Calculated properties

aqueous oxidation of the Ge-H bond of Ge(GeH3)3-H (a cluster model of germanium) by H2O2 with F⁻, 1 mol dm⁻³ preassociated etchant, 3 further water molecules treated explicitly, oxidation in one elementary step by ωB97M-V/C-PCM//B3LYP-D4 (remark: this method missed its lab check) -> Gibbs energy of the reactant complex relative to the separated reactants (25 °C) 37.2 kJ/mol, Gibbs energy of the product complex relative to the separated reactants (25 °C) -313.0 kJ/mol
the aqueous cleavage of the Hf-O bond of Hf(OH)3-OZr(OH)3 (a cluster model of doped or mixed HfO2) by HF2⁻, 3 further explicit waters, etchant at 1 mol/L, a path on which the metal first binds the new group by ωB97M-V/SMD//B3LYP-D4 (remark: this method missed its lab check; includes the metal's uptake of water; the metal may hold too few waters; forms with a further bridge, which can be much lower, were left out) -> Gibbs energy of the reactant complex relative to the separated reactants (25 °C) -70.8 kJ/mol, Gibbs energy of the first transition state relative to the separated reactants (Hf-F forms and H transfer, 25 °C) -62.4 kJ/mol, Gibbs energy of the first intermediate relative to the separated reactants (with the bond whole and a new group other than water on the metal, 25 °C) -135.3 kJ/mol, Gibbs energy of the second transition state relative to the separated reactants (Hf-F forms, 25 °C) -103.0 kJ/mol, Gibbs energy of the second intermediate relative to the separated reactants (with the bond whole and a new group other than water on the metal, 25 °C) -174.4 kJ/mol, Gibbs energy of the third transition state relative to the separated reactants (Hf-O breaks, 25 °C) -119.7 kJ/mol
the aqueous cleavage of the Si-Si bond of SiH(SiH3)F-SiH3 (a cluster model of silicon) by OH⁻ with N(CH3)4⁺, 3 further explicit waters, etchant at 1 mol/L, its parts already together, associative path by ωB97M-V/SMD//B3LYP-D4 (remark: this method missed its lab check) -> Gibbs energy of the reactant complex relative to the separated reactants (25 °C) 30.1 kJ/mol, Gibbs energy of the intermediate relative to the separated reactants (adduct, 25 °C) -27.7 kJ/mol, Gibbs energy of the second transition state relative to the separated reactants (Si-Si breaks and H transfer, 25 °C) 3.0 kJ/mol, Gibbs energy of the product complex relative to the separated reactants (25 °C) -120.7 kJ/mol
Si–O bond cleavage by aqueous OH⁻ in the low-k organosilicate cluster model Si(CH$_3$)F$_2$-OSiH$_3$, 3 additional explicit water molecules, 1 M etchant, associative mechanism by ωB97M-V/SMD//B3LYP-D4 (remark: this method missed its lab check) -> Gibbs energy of the reactant complex relative to the separated reactants (25 °C) 36.6 kJ/mol, Gibbs energy of the first transition state relative to the separated reactants (Si-O forms and H transfer, 25 °C) 39.9 kJ/mol, Gibbs energy of the intermediate relative to the separated reactants (adduct, 25 °C) -30.5 kJ/mol, Gibbs energy of the second transition state relative to the separated reactants (Si-O breaks, 25 °C) 20.6 kJ/mol, Gibbs energy of the product complex relative to the separated reactants (25 °C) -15.4 kJ/mol
aqueous cleavage of the Si-C bond of Si(OH)2-CH2 in the ring Si(OH)2CH2(SiH2CH2)2 (a cluster model of SiC or SiCO) by HF, 3 additional explicit water molecules, 1 M etchant, associative mechanism by LC-ωPBE-D3(BJ)/SMD//B3LYP-D4 (remark: this method missed its lab check) -> Gibbs energy of the reactant complex relative to the separated reactants (25 °C) 22.4 kJ/mol, Gibbs energy of the first transition state relative to the separated reactants (Si-F forms and 2 H transfers, 25 °C) 93.1 kJ/mol, Gibbs energy of the intermediate relative to the separated reactants (adduct, 25 °C) 80.1 kJ/mol, Gibbs energy of the second transition state relative to the separated reactants (Si-C breaks and 2 H transfers, 25 °C) 183.1 kJ/mol, Gibbs energy of the product complex relative to the separated reactants (25 °C) -71.3 kJ/mol
reaction of the silicon oxynitride model cluster Si(OH)$_3$-OSi(NH$_2$)$_3$ with aqueous F⁻ to break the Si–O bond, 3 additional explicit water molecules, 1 M etchant, associative mechanism by ωB97M-V/C-PCM//B3LYP-D4 (remark: this method missed its lab check) -> Gibbs energy of the reactant complex relative to the separated reactants (25 °C) 14.2 kJ/mol, Gibbs energy of the first transition state relative to the separated reactants (Si-F forms, 25 °C) 50.1 kJ/mol, Gibbs energy of the intermediate relative to the separated reactants (adduct, 25 °C) 31.6 kJ/mol, Gibbs energy of the second transition state relative to the separated reactants (Si-O breaks, 25 °C) 58.5 kJ/mol, Gibbs energy of the product complex relative to the separated reactants (25 °C) 28.5 kJ/mol
aqueous Zn-S scission with HF as the etching species (Zn(OH)(H$_2$O)$_2$-SH cluster for ZnS), extra explicit waters: 3, etchant: 1 M, path: new group binds to the metal first by r2SCAN-D4/SMD//B3LYP-D4 (remark: this method missed its lab check; includes the metal's uptake of water; the metal may hold too few waters) -> Gibbs energy of the reactant complex relative to the separated reactants (25 °C) -42.8 kJ/mol, Gibbs energy of the first transition state relative to the separated reactants (Zn-F forms, 25 °C) -16.3 kJ/mol, Gibbs energy of the intermediate relative to the separated reactants (with the bond whole and a new group other than water on the metal, 25 °C) -45.5 kJ/mol, Gibbs energy of the second transition state relative to the separated reactants (Zn-S breaks, 25 °C) 19.6 kJ/mol, Gibbs energy of the product complex relative to the separated reactants (25 °C) 2.9 kJ/mol
aqueous Ga-N scission with F⁻ as the etching species (GaF$_2$(H$_2$O)-NHGa(OH)$_2$(H$_2$O) cluster for GaN), extra explicit waters: 3, etchant: 1 M, path: new group binds to the metal first by ωB97M-V/C-PCM//B3LYP-D4 (remark: this method missed its lab check; includes the metal's uptake of water; the metal may hold too few waters; forms with a further bridge, which can be much lower, were left out) -> Gibbs energy of the reactant complex relative to the separated reactants (25 °C) -30.8 kJ/mol, Gibbs energy of the first transition state relative to the separated reactants (Ga-F forms, 25 °C) -7.3 kJ/mol, Gibbs energy of the intermediate relative to the separated reactants (with the bond whole and a new group other than water on the metal, 25 °C) -36.5 kJ/mol, Gibbs energy of the second transition state relative to the separated reactants (Ga-N breaks, 25 °C) 22.9 kJ/mol, Gibbs energy of the product complex relative to the separated reactants (25 °C) -42.9 kJ/mol
hydrolysis of the Si-Si bond in Si(OH)$_3$-SiH$_2$F (a cluster model of silicon) in aqueous solution, +3 explicit H2O, pure H2O, associative by LC-ωPBE-D3(BJ)/SMD//B3LYP-D4 (remark: this method missed its lab check) -> Gibbs energy of the reactant complex relative to the separated reactants (25 °C) 13.6 kJ/mol, Gibbs energy of the first transition state relative to the separated reactants (Si-O forms, 25 °C) 53.9 kJ/mol, Gibbs energy of the first intermediate relative to the separated reactants (adduct, 25 °C) 46.4 kJ/mol, Gibbs energy of the second transition state relative to the separated reactants (Si-Si breaks and H transfer, 25 °C) 112.8 kJ/mol, Gibbs energy of the second intermediate relative to the separated reactants (with the bond broken and a new group on the center, 25 °C) 80.6 kJ/mol, Gibbs energy of the third transition state relative to the separated reactants (3 H transfers, 25 °C) 77.2 kJ/mol
the aqueous cleavage of the Si-N bond of Si(CH3)2(NH2)-NHSiH3 (a cluster model of SiCN) by H2F3⁻, 3 further explicit waters, etchant at 1 mol/L, associative path by ωB97M-V/C-PCM//B3LYP-D4 (remark: this method missed its lab check) -> Gibbs energy of the reactant complex relative to the separated reactants (25 °C) 11.5 kJ/mol, Gibbs energy of the first transition state relative to the separated reactants (Si-F forms and H transfer, 25 °C) 34.3 kJ/mol, Gibbs energy of the first intermediate relative to the separated reactants (adduct, 25 °C) -14.6 kJ/mol, Gibbs energy of the second transition state relative to the separated reactants (H transfer, 25 °C) 40.4 kJ/mol, Gibbs energy of the second intermediate relative to the separated reactants (adduct, 25 °C) 8.6 kJ/mol, Gibbs energy of the third transition state relative to the separated reactants (Si-F forms, 25 °C) 40.4 kJ/mol
HF attack on a NbO(OH)2-ONbO(OH)2 cluster representing Nb2O5 with Nb–O bond rupture in aqueous medium, with 3 extra explicit water molecules and 1 M etchant, route where the new group first attaches to the metal by r2SCAN-D4/SMD//B3LYP-D4 (remark: this method missed its lab check; includes the metal's uptake of water; the metal may hold too few waters; forms with a further bridge, which can be much lower, were left out) -> Gibbs energy of the reactant complex relative to the separated reactants (25 °C) -28.2 kJ/mol, Gibbs energy of the first transition state relative to the separated reactants (Nb-F forms and H transfer, 25 °C) -16.5 kJ/mol, Gibbs energy of the intermediate relative to the separated reactants (with the bond whole and a new group other than water on the metal, 25 °C) -61.1 kJ/mol, Gibbs energy of the second transition state relative to the separated reactants (Nb-O breaks, 25 °C) -29.8 kJ/mol, Gibbs energy of the product complex relative to the separated reactants (25 °C) -39.2 kJ/mol
H$_2$F$_3$⁻-mediated Si–N bond breaking in the Si(NHSiH$_3$)(NH$_2$)$_2$-NHSiH$_3$ cluster model of silicon nitride in water, 3 additional explicit water molecules, 1 M etchant, associative mechanism by LC-ωPBE-D3(BJ)/SMD//B3LYP-D4 (remark: this method missed its lab check) -> Gibbs energy of the reactant complex relative to the separated reactants (25 °C) 0.8 kJ/mol, Gibbs energy of the first transition state relative to the separated reactants (Si-F forms, 25 °C) 28.4 kJ/mol, Gibbs energy of the first intermediate relative to the separated reactants (adduct, 25 °C) -36.5 kJ/mol, Gibbs energy of the second transition state relative to the separated reactants (2 H transfers, 25 °C) -25.3 kJ/mol, Gibbs energy of the second intermediate relative to the separated reactants (adduct, 25 °C) -53.0 kJ/mol, Gibbs energy of the third transition state relative to the separated reactants (Si-F forms, 25 °C) -10.6 kJ/mol